First-principles data

## MgZnO2 in R3m, -2% biaxial strain in the (0001) plane
DFT (PBEsol) results
strain energy: 8.004 meV/atom
⟨σ∥⟩ (tension positive): -5.296 GPa